Calculated properties

[DD-PBE0 on HSE06 geometries] α-Al2O3 (R-3c, no. 167), complex formed by C replacing O and an O vacancy defect, charge -1, spin 1/2, about C1 symmetry, nucleus: Al with 5 O at 1.85 to 1.99 Å, 3.27 Å from the atom with the most spin (remark: the isotropic part lacks core polarization): isotropic ²⁷Al hyperfine coupling a = 205 MHz, axial ²⁷Al hyperfine coupling b (A∥ = a + 2b) = 12.3 MHz
[LAK on r2SCAN geometries] amorphous InGaZnO4, O atom (bonded to 2 In, 1 Ga and 1 Zn; 2.71 Å from the defect) at an O vacancy holding one H (charge +1; as H on metal; the missing O was bonded to 1 In and 2 Zn; nearest metals Zn at 2.0 Å, In at 2.1 Å, Zn at 2.3 Å, Ga at 2.8 Å and Ga at 3.0 Å) (remark: such values missed their lab check; a learned potential made the glass): quadrupole coupling C_Q of ¹⁷O = 2.33 MHz
[HSE06 ΔSCF on r2SCAN geometries] diamond cubic Si (Fd-3m), Ge on Si's site next to Zn on Si's site, charge -2, atom: Zn with 3 Si at 2.33 to 2.34 Å and 1 Ge at 2.39 Å, part of the defect (remark: such values missed their lab check, which had only other elements; one k-point can split like atoms by about 0.3 eV): core-level Zn 2p binding-energy shift (relative to Zn on Si's site at charge -2) = 0.00 eV
[BEEF-vdW on rescaled rev-vdW-DF2 geometries] Si-terminated C54-TiSi2(111) with one Ti atom 1.0 Å below the surface replaced by S, axis convention a < b < c, S relaxes away from the substitutional site (remark: the same calculation in rev-vdW-DF2 missed its lab check on pure metals; the clean surface is partly reconstructed; metastable, as the impurity lies lower away from the site): substitution energy (S taken from gaseous H2S minus H2, Ti returned to solid Ti) = 1.41 eV, segregation energy (from the like site 4.7 Å deep, negative if this site is favored) = -2.64 eV
[ωB97X-D3(BJ)] gas-phase reaction Si(CH3)3(OCH3) + cyclo[OSiH2OSiH2OSiH2] → Si(CH3)3(OSiH2OSiH2OSiH2OCH3), second reactant: a molecular model of a siloxane ring of three Si; surface modeled: silica: activation entropy at 298 K and 1 bar (from separated reactants, singlet path) = -204.3 J/(mol K), zero-point contribution to the activation enthalpy (from separated reactants, singlet path) = 9.8 kJ/mol
[B2GP-PLYP-D3(BJ)//ωB97X-D3(BJ)] gas-phase dissociative electron attachment e⁻ + Si(OH)2(OEt) → Si(OH)(OEt) + OH⁻ (remark: not checked against measurements): thermochemical threshold energy at 0 K = 1.66 eV
[ωB97X-D3(BJ)] gaseous MoO2Cl2(OMe2)⁺, doublet, in loosely held pieces, cation of: dichloro(dimethyl ether)dioxomolybdenum: Hirshfeld charge on the Mo atom = 0.90 e, Hirshfeld charge on each Cl atom = -0.07 e, Hirshfeld spin population on the Mo atom = -0.01, Hirshfeld spin population on each Cl atom = 0.00
[DFT-PBEsol] Ni2Al3 (P-3m1, no. 164), randomly placed interstitial O atoms, c = 6.0/100 per lattice site, initialized at the position found in a DFT site search (remark: the interstitials may not be on their most stable site; many interstitials left their starting site; not fully relaxed): root-mean-square displacement of the atoms from their lattice sites = 0.12 Å, largest principal strain against the perfect crystal at equal volume (in any cell, uncertain by up to 2 points) = 0.7 %, mean number of Al neighbors of an interstitial = 3.4, mean number of Ni neighbors of an interstitial = 1
[r2SCAN+rVV10] fluorinated bixbyite In2O3(111), with 10.1 F per nm², band of the In-F stretch of F bonded to two In (4 modes per cell), 1.8 nm² cell (remark: one of several forms of this termination): mean length of the stretching bonds = 2.088 Å
[transition-state theory on optB88-vdW//r2SCAN+rVV10] bare W(110), reaction Zr(NMe2)4 → C8H23N4Zr* + H* (by C-H scission; Zr(NMe2)4 = tetrakis(dimethylamido)zirconium) at a full inhibitor layer of acetic acid (bound by AcOH → C2H3O2* + ½ H2; 7.4 per nm²), 1.48 nm² cell, gas at 10 Pa (remark: not checked against measurements; the inhibitors move aside, over an unknown barrier; with estimated vibrations): Arrhenius activation energy of the reaction from the adsorbed state (250 °C) = 2.62 eV, log10 of the rate constant of the reaction from the adsorbed state in s⁻¹ (250 °C) = -17.2, log10 of the reverse rate constant in s⁻¹ (250 °C) = 1.4, log10 of the reaction probability per collision (250 °C) = -29.8
[ωB97M-V//ωB97X-D3(BJ)] gas-phase fragmentation [CHClBr2]⁺ (rearranged structure) → [CClBr2]⁺ + H (remark: not checked against measurements): dissociation energy at 0 K = 1.66 eV
[r2SCAN+rVV10//rev-vdW-DF2] reaction Ru(cymene)(tmm)(g) + 4 H2(g) → Ru(s) + 7 C2H4(g), cymene: p-cymene, tmm: trimethylenemethane (remark: this method missed its lab check, putting depositions too far uphill): electronic reaction energy = 2.24 eV, reaction free energy with each gas at 1 bar (200 °C) = 0.19 eV, reaction free energy with each gas at 1 bar (300 °C) = -0.29 eV, reaction free energy with each gas at 1 bar (400 °C) = -0.76 eV
[harmonic transition-state theory on RPBE//rev-vdW-DF2] reaction Ir(hfac)(CO)2* → Ir(CF3C(O)CC(CF3)O)(CO)2* + H* on Ir(211), hfac: hexafluoroacetylacetonate: log10 of the forward rate constant in s⁻¹ (200 °C) = -3.2, log10 of the forward rate constant in s⁻¹ (300 °C) = -0.2, log10 of the forward rate constant in s⁻¹ (400 °C) = 1.8, log10 of the backward rate constant in s⁻¹ (300 °C, per site at unit coverages) = -2.4, log10 of the reaction probability per collision from the gas (300 °C) = -4.0
[HISS] O_i defect in amorphous In-Ga oxide, cation ratio In:Ga = 1:2, site with a peroxide configuration at q = 0, O–Ga and O–In bonds of 1.95 and 2.25 Å on one O and 1.97 and 2.30 Å on the other, respectively, EF at the CBM, referenced to ½O2 (remark: a learned potential made the glass; not checked against measurements, and a related check on crystals missed; a single hole may be bound too weakly; one site in one model; includes a lasting rearrangement of the glass; a lower form of another sort isn't counted): formation energy (charge -1) = -0.19 eV
[PBEsol ΔSCF on r2SCAN+rVV10 geometries] clean Cu(111) surface, Ge atom (bonded to 4 F, and to Cu of the surface) of intact adsorbed GeF4, surface coverage 1.14 nm⁻² (remark: its lab check passed, but had no case like this; a 3p hole stands in for the 3d one; at best metastable, as a reacted form is lower): core-level Ge 3d5/2 binding energy (from the Fermi level, calibrated to one measured line) = 29.98 eV
[rev-vdW-DF2] interfacial Co in the Cu(111)/two-layer graphene coincidence supercell, 0.66 nm² per solute atom, 12:13 coincidence of surface unit cells, 16.1° in-plane rotation, strain in graphene of -1.5% and -1.5% (remark: the same calculation in r2SCAN missed its lab check; an idealized interface, with no sites tried inside the graphene): Rice-Wang change in the work of separation per solute atom (negative if embrittling) (solute on the Cu fracture surface) = 0.01 eV